Crystal & Symmetry & System & Theory & on-site spring constant k_min of iron in the most compliant direction [eV/Å²] & on-site force constant of Fe along the intermediate principal axis [eV/Å²] & on-site force constant of Fe along the stiffest direction [eV/Å²] \\
\hline
ZnInGaO4 & R3m & Fe on In's site, ordered model, charge +1, 4 unpaired electrons & DFT-r2SCAN & 9.9 & 18.6 & 21.0 \\